{"formula": "hexagonal wurtzite Al0.86Sc0.14N(0001) slab between the N-terminated (111) surfaces of two VN electrodes shorted together", "case": "8 cation planes thick, ordered alloy with zigzag chains of the rarer cation, rock-salt VN strained to fit the film, abrupt single-domain model, planes counted from the interface that the polarization points away from", "xc": "r²SCAN+rVV10", "remark": "not checked against measurements; an electrode reconstructed", "layer-projected DOS at the Fermi energy, cation layer 1 [per eV per cation]": 0.00075, "layer-projected DOS at the Fermi energy, cation layer 2 [per eV per cation]": 0.00011, "layer-projected DOS at the Fermi energy, cation layer 3 [per eV per cation]": 1.5e-05, "layer-projected DOS at the Fermi energy, cation layer 4 [per eV per cation]": 8.1e-06, "layer-projected DOS at the Fermi energy, cation layer 5 [per eV per cation]": 4.7e-05, "layer-projected DOS at the Fermi energy, cation layer 6 [per eV per cation]": 0.00017}
{"formula": "pristine (010) facet of β-phase Ga2O3", "case": "Si atom (in C4H12N2Si; bonded to 2 N, and to 2 O of the surface) of reacted SiH(NMe2)3 (split into C4H12N2Si (on Ga and O), H (on Ga) and C2H6N (on Ga)), coverage 0.73 per nm²", "xc": "PBEsol ΔSCF on r²SCAN+rVV10 geometries", "remark": "not checked against measurements; the surface is metastable, as it has a lower form; other products may be lower", "Si 2p3/2 core-level shift with respect to Si with H and 3 N neighbors in free SiH(NMe2)3 [eV]": 1.85}
{"formula": "glassy As2Se3", "case": "reaction Se-Se + H2 → Se-H + H-Se of one molecule with one Se-Se bond, at one 2.37 Å bond picked as typical, with the attacked Se bonded to 1 Se and 1 As, and the leaving Se to 1 Se and 1 As at an angle of 101° to the bond, with the molecule beside it, before it reacts", "xc": "r²SCAN+rVV10", "remark": "a learned potential made the glass", "Bader charge on the attacked Se atom [e]": -0.16, "QTAIM charge of the leaving Se atom [e]": -0.16, "Bader charge of the molecule-derived attacking H [e]": -0.01, "QTAIM charge of the transferred H atom [e]": -0.01}
{"formula": "Y diffusing along the (10-11)[1-210] STGB of hcp Ru", "xc": "r2SCAN meta-GGA", "remark": "this method missed its lab check", "migration energy of the Y–vacancy pair on Ru sites along [1-210] [eV]": 2.50, "migration energy of the Y–vacancy pair on Ru sites along [10-1-2] [eV]": 3.23}
{"formula": "bare Ir(111)", "case": "band of the antisymmetric deformation of CH3 bonded to Ir (mixed with the antisymmetric deformation of CH3 bonded to Pt; 2 modes per cell) at the reacting site after the step Pt(MeCp)Me3 → Pt(MeCp)Me2* + Me*, 1.0 nm² cell", "xc": "r²SCAN+rVV10", "remark": "such values missed their lab check in r2SCAN+rVV10; other bonds also changed, which the equation doesn't show; the product may have lower forms", "intensity-weighted mean harmonic frequency [cm^-1]": 1418, "harmonic frequency with H replaced by D [cm^-1]": 1033}
{"formula": "o-hafnium oxide", "sg": "Pca21", "case": "complex of an interstitial H atom and an Y atom occupying a Hf lattice site (H_i–Y_Hf), charge -1, spin 1/2, about C1 symmetry, nucleus: Hf with 7 O at 2.03 to 2.26 Å, 4.35 Å from the atom with the most spin", "xc": "r²SCAN on HSE06 geometries", "remark": "this charge is never the stable one; the electron may be partly the host's own", "net unpaired spin inside the atomic Voronoi polyhedron [electrons]": 0.006}
{"formula": "In-Ga-Zn oxide (amorphous, 1:4:1 metal atomic ratio)", "case": "In atom (bonded to 5 O; 3.58 Å from the defect) at interstitial H (charge -1; as H on metal; nearest metals Ga at 1.7 Å, Ga at 1.8 Å, Ga at 2.7 Å, Ga at 2.9 Å and Zn at 3.2 Å)", "xc": "HSE06 on r²SCAN geometries", "remark": "such values missed their lab check, which had only other elements; a learned potential made the glass; usually not the lowest form at this charge", "¹¹⁵In C_Q [MHz]": 287}
{"formula": "diamond-cubic Ge", "sg": "Fd-3m", "case": "Cu on Ge's site, at the measured lattice, charge 0, spin 1/2, about Cs symmetry, nucleus: Ge with 1 Cu at 2.36 Å and 3 Ge at 2.43 to 2.48 Å, 2.36 Å from the atom with the most spin, mean of 2 alike", "xc": "DD-PBE0 on HSE06 geometries", "remark": "probably depends on the cell's size; sensitive to the k-mesh; rough, as it's sensitive to the k-mesh; the isotropic part lacks core polarization", "a_iso(⁷³Ge) [MHz]": -31.1, "b(⁷³Ge) (hyperfine tensor with A∥ = a + 2b) [MHz]": -5.50}